r²SCAN predicts that BaHNSr (R3m, rhombohedral) has a me* of 1.30 m₀.

r2SCAN+rVV10 predicts that tungstenite (S2W) (P63/mmc, hexagonal) has a me* of 0.61 m₀.

r2SCAN+rVV10 predicts that Cs2S2 (Immm, orthorhombic) has a me* of 0.69 m₀.

r²SCAN gives O3ScY (Ibca, orthorhombic) a me* of 0.95 m₀.

r²SCAN gives CuNd3S7Si (P63, hexagonal) a me* of 0.84 m₀.

r²SCAN predicts that Cl2CuO2Sr2 (I4/mmm, tetragonal) has a me* of 1.10 m₀.

r²SCAN gives Cs2F6Th (Immm, orthorhombic) a me* of 2.40 m₀.

r²SCAN predicts that CrN (Immm, orthorhombic) has a me* of 0.22 m₀.

r2SCAN+U gives CoFe4O8Zn (R3m, rhombohedral) a me* of 3.00 m₀.

r2SCAN+rVV10 gives C12H20N12Na2NiO18 (P-1) a me* of 47.00 m₀.

r2SCAN+rVV10 gives I2LaNpO2 (P4mm, tetragonal) a me* of 5.60 m₀.

r2SCAN+rVV10 gives Br3O2Sr2 (C2/m, monoclinic) a me* of 29.00 m₀.

r²SCAN predicts that LaCu2ScO2Se2 (P4mm) has a me* of 1.10 m₀.

r2SCAN+U+rVV10 gives ClFeO (Pmmn, orthorhombic) a me* of 2.90 m₀.

r²SCAN gives BCaLiO3 (Pbca, orthorhombic) a me* of 0.56 m₀.

r²SCAN predicts that Am3O6Sc (R-3, rhombohedral) has a me* of 8.50 m₀.

r²SCAN gives BeO6V2 (C2/c, monoclinic) a me* of 2.90 m₀.

r2SCAN+U+rVV10 predicts that Br3Cr (R-3, rhombohedral) has a me* of 4.50 m₀.

r2SCAN+rVV10 predicts that Ba2P2S6 (P21/c) has a me* of 1.40 m₀.

r2SCAN+rVV10 predicts that AgBaS2SeY (Cmcm, orthorhombic) has a me* of 0.79 m₀.

r2SCAN+rVV10 predicts that Cl8Pb3Rb2 (C2/m, monoclinic) has a me* of 0.67 m₀.

r²SCAN predicts that Ca5As2OS (Cmc21) has a me* of 0.40 m₀.

r²SCAN predicts that Sr4PdO6 (R-3c) has a me* of 3.30 m₀.

r2SCAN+rVV10 predicts that C11H8Cl2N2OZn (C2/c, monoclinic) has a me* of 6.10 m₀.

r2SCAN+rVV10 gives BaCdOTe (P63mc) a me* of 0.22 m₀.

r²SCAN predicts that ZnBeSe2 (Cm) has a me* of 0.22 m₀.

r2SCAN+rVV10 gives Cl6CuInK2 (Fm-3m, cubic) a me* of 0.28 m₀.

r2SCAN+rVV10 predicts that CdPuRbTe3 (Cmcm, orthorhombic) has a me* of 4.50 m₀.

r²SCAN gives AlO3Si (P-31m, trigonal) a me* of 3.10 m₀.

r2SCAN+U gives MnO7Rb2V2 (P42/mnm, tetragonal) a me* of 21.00 m₀.

r²SCAN gives Al3CaO7Y (Cmm2, orthorhombic) a me* of 0.51 m₀.

r²SCAN predicts that Ca3SbBO3 (P63/mmc) has a me* of 0.77 m₀.